{"formula": "PtAsO4", "sg": "I41md", "xc": "DFT (r2SCAN)", "bare Drude plasma energy [eV]": 2.95, "minimum unscreened plasma energy over polarizations [eV]": 1.09, "solar absorptance of an opaque sample [%]": 61, "luminous transmittance of a 10 nm thick film [%]": 56, "hyperbolic window width [eV]": 0.03, "interband ε2 averaged over 800–2500 nm": 13}